Computed values

iridium boride (IrB) (P-6m2)
functional: DFT (PBEsol)
calculated energy gap: 0.0 eV

Ga2At3 (I4_1/amd), ε_biax = +0.75% in the (110) plane
functional: DFT-LDA
strain energy: 0.424 meV/atom
average in-plane stress (tensile positive): 0.242 GPa

IrPt2Al2 intermetallic (P-3m1), at 5 GPa
functional: WC
D(E) averaged from about 0.2 eV below to about 0.2 eV above EF: 0.235 states/eV per atom

Rb2PdH2 (I4/mmm)
functional: PET-OMat-S (machine-learned potential)
compression modulus: 14 GPa

InMoO4F (C2/m), +1.5% axial strain in the [001] direction
functional: HSE06+BSE
EX (lowest bright state): 3.825 eV
index of refraction n at a wavelength of 589 nm accounting for electron-hole attraction: 1.819

indium cadmium antimonide (InCdSb) (P6_3mc)
functional: r2SCAN meta-GGA
remark: doubtful
D(E) averaged from about 0.2 eV below to about 0.2 eV above EF: 0.510 states/eV per atom

VPd3 intermetallic (Pm-3m), ε_biax = +1.6% in the (111) plane
functional: WC
remark: not the ground state
D(E) averaged from about 0.2 eV below to about 0.2 eV above EF: 1.228 states/eV per atom
mean carrier speed at the Fermi energy: 2.133 10⁵ m/s
spin polarization near the Fermi level: 87.73 %
largest on-site spin moment: 1.375 μB

LaYMn2Fe2P4 (C222)
functional: r2SCAN meta-GGA
wavenumber of the lowest-lying optical phonon at the Brillouin zone centre (negative if imaginary): 121.3 cm-1

Fe4RuIrAl6 (I4/mmm)
functional: DFT (PBEsol)
theoretical density: 7.733 g cm⁻³
mean NN distance: 2.494 Å
lattice parameter along the a axis: 4.117 Å
lattice constant c: 17.20 Å
average distance from Ir to its 14 nearest neighbors: 2.712 Å
average distance from Ru to its 14 nearest neighbors: 2.712 Å

ZrWN (P31m)
functional: DFT-LDA
D(E) averaged from about 0.2 eV below to about 0.2 eV above EF: 0.329 states/eV per atom

GeAs2 (Pa-3)
functional: DFT-LDA
wavenumber of the lowest-lying optical phonon at the Brillouin zone centre (negative if imaginary): 54.69 cm-1

Sc3RuAg2 (P4/mmm), +1% uniaxial strain along [001]
functional: HSE06 hybrid DFT
remark: without LO-TO splitting
maximum zone-center phonon frequency (no LO-TO splitting): 302 cm-1

GaAl2Sb3 (P3m1)
functional: GW (G0W0@PBE)
calculated energy gap: 1.0 eV

Ni8Ga intermetallic (I4/mmm)
functional: PET-OMat-S (machine-learned potential)
elastic tensor component C44: 114.5 GPa
Poisson's ratio from the Hill-averaged bulk and shear moduli: 0.318
polycrystalline longitudinal elastic wave velocity vl: 5.789 km s⁻¹
aggregate shear-wave velocity VS: 2.989 km s⁻¹
Debye temperature from elastic constants: 447.5 K

ordered TiSi0.5Ge0.5 (P2/m)
functional: r2SCAN meta-GGA
lattice parameter along the a axis: 2.862 Å
lattice constant b: 3.773 Å
lattice constant c: 5.727 Å
theoretical density: 5.365 g cm⁻³
mean NN distance: 2.612 Å
lattice angle β of the conventional cell: 100.5 degrees

ruthenium aluminum phosphide (Ru2AlP) (P4/mmm)
functional: vdW-DF2
D(E) averaged from about 0.2 eV below to about 0.2 eV above EF: 0.219 states/eV per atom
mean carrier speed at the Fermi energy: 7.356 10⁵ m/s
modulus of rigidity (Hill average): 71.62 GPa
Hill Young's modulus EH: 189.4 GPa
elastic tensor component C11: 374.7 GPa
elastic tensor component C12: 73.47 GPa

strontium zinc oxide (SrZn2O3) (Immm)
functional: HSE03
calculated energy gap: 2.7 eV

NbRuIrMo intermetallic (Pmmm)
functional: HSE06 hybrid DFT
D(E) averaged from about 0.2 eV below to about 0.2 eV above EF: 0.738 states/eV per atom
mean carrier speed at the Fermi energy: 7.005 10⁵ m/s

copper platinum fluoride (CuPtF6) (R-3), +2% strain along the [0001] axis, no transverse cell relaxation
functional: DFT (PBEsol)
D(E) averaged from about 0.2 eV below to about 0.2 eV above EF: 0.684 states/eV per atom
spin polarization near the Fermi level: -99.81 %
largest on-site spin moment: 0.656 μB
strain energy: 1.366 meV/atom
longitudinal stress in uniaxial tension (+) or compression (−): 1.752 GPa

lithium telluride (Li3Te2) (P-3m1)
functional: PET-OMAD-S (machine-learned potential)
remark: without LO-TO splitting
maximum zone-center phonon frequency (no LO-TO splitting): 325 cm-1

In4AsSb3 (Pmm2)
functional: r2SCAN meta-GGA
lattice parameter along the a axis: 4.558 Å
lattice constant b: 9.137 Å
lattice constant c: 6.432 Å
theoretical density: 5.575 g cm⁻³
mean NN distance: 2.748 Å
shortest Sb–X distance (X in the first shell): 2.817 Å

wolframite-type NiMoO4 (P2/c), +2% biaxial strain in the (010) plane
functional: optB88-vdW
remark: not the ground state
net magnetization: 0.3 Bohr magnetons per atom

Mg2Zn2S3Te (Amm2), -2.4% uniaxial strain along [010]
functional: r2SCAN meta-GGA
wavenumber of the lowest-lying optical phonon at the Brillouin zone centre (negative if imaginary): 50.22 cm-1
orientationally averaged electronic relative permittivity εr,∞: 5.064
direction-averaged n(0): 2.250

Pb3ZnSTe3 (R3m)
functional: mTASK
electron band mass: 0.16 m0